DFT results

## fergusonite LuNbO4 (C2/c)
MACE-MPA-0+D3(BJ) (machine-learned potential) results
volume: 11.9 Å³ per atom

## Ta-Ti compound TaTi (P-6m2), superlattice with 1/1 periodicity
LDA results
volume: 16.8 Å³ per atom

## CaPbTl2Se2Br2 (R3m), superlattice with 1/1 periodicity
r2SCAN+rVV10 results
volume: 31.7 Å³ per atom

## HfCoB3 (hafnium cobalt boride) (Cmcm)
PBEsol results
volume: 9.0 Å³ per atom

## Sn2Zn2TeSSe2 (P3m1), 2 + 2 superlattice
rev-vdW-DF2 results
volume: 28.1 Å³ per atom

## FrCsPtH2 (francium cesium platinum hydride) (P4/nmm), superlattice with 4/4 periodicity
r2SCAN results
volume: 27.1 Å³ per atom

## Fe3CuSb4Te4 (Pm)
PBEsol results
remark: not the ground state
volume: 27.4 Å³ per atom

## MgZnC (magnesium zinc carbide) (P4/nmm), superlattice with 1/1 periodicity
PBEsol results
volume: 12.1 Å³ per atom

## ordered Hg0.5Cd0.5S0.5Se0.5 (R3m)
Stillinger-Weber (force field) results
volume: 26.4 Å³ per atom

## Hf-Zr-Co-Ni compound HfZrCoNi (Amm2)
PBEsol results
volume: 15.7 Å³ per atom

## Sr-Co-Pd-Ga compound SrCoPdGa (Pmm2), superlattice with 1/1 periodicity
r2SCAN results
volume: 21.3 Å³ per atom

## SnSeS (P3m1), superlattice with 3/3 periodicity
rVV10 results
volume: 25.3 Å³ per atom

## Cd2Ti4SiC (P2/m), superlattice with 1/1 periodicity
PBEsol results
volume: 16.5 Å³ per atom

## Ag-Cu-In compound AgCuIn2 (P-6m2)
PBEsol results
volume: 18.7 Å³ per atom

## LaAuO2 (lanthanum gold oxide) (P2/c)
SG4 results
volume: 17.7 Å³ per atom

## CaZnP (C2/m)
HSE06 results
volume: 21.4 Å³ per atom